First-principles data

formula, symmetry, theory, result
hexagonal Pd6SrSb4, No. 187, r2SCAN meta-GGA, reflectivity (450 nm) 37 %; reflectivity (550 nm) 48 %; reflectivity (633 nm) 57 %; reflectivity (650 nm) 59 %
monoclinic PbRb2SeS, No. 11, r²SCAN with spin–orbit coupling, hole-band spin splitting 0.00 meV; VB spin-splitting coefficient α 0.00 eV Å; SOC-induced conduction-band spin splitting 0.00 meV; spin-splitting coefficient α for conduction electrons 0.00 eV Å